r²SCAN predicts that SmNiZn [P-62m, hexagonal] has an energy above the convex hull of 1 meV atom⁻¹.